Simulation summary

Q: What does DFT-PBEsol give for ZrSi2O6 (C222) (remark: doubtful)?
A: The orientationally averaged effective hole mass (harmonic average) is 1.931 m₀.